Computed values

We ran DFT (r2SCAN) on Al1 Ba1 F1 O4 Sr2 [I4/mcm] (biaxial ε∥ = -0.8%, (110) plane) (remark: doubtful) and found that its electron effective mass is 1.11 mₑ.
We ran HISS on CH3N3O2Se [P-1] (+0.8% biaxial strain in the (010) plane) (remark: doubtful) and found that its electron effective mass is 3.60 mₑ.
When ordered GaSe0.75S0.25 [P6_3mc] (uniaxial strain ∥ [1-100]: -2.4%) is calculated with rev-vdW-DF2, the electron effective mass is 0.13 mₑ.
We ran hybrid DFT (HSE06) on Cr2 Cu2 S5 Sr2 Te1 [Pm] (remark: doubtful) and found that its electron effective mass is 0.65 mₑ.
We ran DFT (PBEsol) on Al2 Ge1 Li2 O6 [C2/m] and found that its electron effective mass is 0.52 mₑ.
When Ge3 O8 Pb1 [C2/m] (uniaxial strain ∥ [010]: -0.8%) is calculated with DFT (r2SCAN), the electron effective mass is 0.20 mₑ.
When C18H16N2O4 [P-1] (biaxial ε∥ = -2%, (100) plane) is calculated with r²SCAN+D3(BJ) (remark: doubtful), the electron effective mass is 3.13 mₑ.
When Bi1 P1 Si1 Zn1 [Cc] is calculated with DFT-LDA (remark: doubtful), the electron effective mass is 0.05 mₑ.